hafnium diphosphide (P2_1/m, No. 11) | r²SCAN+rVV10 | mean atomic volume: 16 Å^3/atom